Q: What does DFT (PBEsol) give for Ti2MoZn [Fm-3m]?
A: The ν_VRH is 0.372, the longitudinal acoustic velocity (polycrystalline average) is 5.555 km/s, the aggregate shear-wave velocity V_S is 2.506 km/s and the Debye temperature (elastic) is 340.3 K.

Q: What does r2SCAN meta-GGA give for BaLaO₆Sc₂ [Fm-3m, #225]?
A: The volumetric mass density is 5.535 g cm⁻³, the mean nearest-neighbour distance is 2.224 angstrom, the lattice parameter a is 8.216 angstrom and the avg. NN distance at the Sc site (6 neighbors) is 2.054 angstrom.